Computed values

At the SevenNet-0 (machine-learned potential) level, Ni2In-type CoMnGe (+3% strain along [11$\bar{2}$0], no Poisson relaxation) shows a strain energy per atom of 8.086 meV per atom and an axial stress under uniaxial loading (tensile positive) of 6.670 GPa.
At the LDA level, rhombohedral cadmium metastannate (+1.5% strain along [11$\bar{2}$0], no Poisson relaxation) shows a strain energy per atom of 2.478 meV per atom and an axial stress under uniaxial loading (tensile positive) of 4.089 GPa.
According to PBEsol+D3(BJ), ordered Sr$_{0.25}$Ca$_{0.75}$O in Pm$\bar{3}$m, cubic (biaxially strained by +3% in the (001) plane) has a strain energy per atom of 18.78 meV per atom and an average in-plane normal stress (+ tensile, − compressive) of 6.590 GPa.
At the PET-OMat-S (machine-learned potential) level, Ba4CaTe5 in I4/mmm (+1.6% biaxial strain in the (110) plane) shows a strain energy per atom of 4.721 meV per atom and an average in-plane normal stress (+ tensile, − compressive) of 1.066 GPa.
At the LDA level, AlZnScO$_{4}$ in R3m, rhombohedral (-3.6% strain along [0001], no Poisson relaxation) shows a strain energy per atom of 14.70 meV per atom and an axial stress under uniaxial loading (tensile positive) of -12.82 GPa.
At the r2SCAN level, ZnCu$_{2}$GeTe$_{4}$ in I$\bar{4}$2m, tetragonal (-4.5% strain along [110], no Poisson relaxation) shows a strain energy per atom of 17.33 meV per atom and an axial stress under uniaxial loading (tensile positive) of -4.715 GPa.
At the r2SCAN+rVV10 level, SnCdSb$_{2}$ in I$\bar{4}$2d, tetragonal (biaxially strained by -2.4% in the (100) plane) shows a strain energy per atom of 7.355 meV per atom and an average in-plane normal stress (+ tensile, − compressive) of -1.460 GPa.
At the Stillinger-Weber (force field) level, zinc-blende cadmium sulphide in F$\bar{4}$3m, cubic (biaxially strained by +1% in the (110) plane) shows a strain energy per atom of 2.059 meV per atom and an average in-plane normal stress (+ tensile, − compressive) of 1.311 GPa.
According to PET-OMat-S (machine-learned potential), ordered Si$_{0.5}$Ge$_{0.5}$ in R$\bar{3}$m, rhombohedral (+3% biaxial strain in (11$\bar{2}$0), no Poisson relaxation) has a strain energy per atom of 20.73 meV per atom and an average in-plane normal stress (+ tensile, − compressive) of 4.714 GPa.
According to PET-OMAD-S (machine-learned potential), chalcopyrite MgSiN2 in I-42d (+3% biaxial strain in the (001) plane, other dimensions held) has a strain energy per atom of 22.17 meV per atom and an average in-plane normal stress (+ tensile, − compressive) of 10.45 GPa.
At the r2SCAN level, ordered ZnS$_{0.5}$Se$_{0.5}$ in I$\bar{4}$2d, tetragonal (biaxially strained by -0.5% in the (110) plane) shows a strain energy per atom of 0.444 meV per atom and an average in-plane normal stress (+ tensile, − compressive) of -0.679 GPa.
At the PET-OMat-S (machine-learned potential) level, InPt$_{5}$ in P$\bar{6}$2m, hexagonal (biaxially strained by +0.8% in the (0001) plane) shows a strain energy per atom of 1.862 meV per atom and an average in-plane normal stress (+ tensile, − compressive) of 2.349 GPa.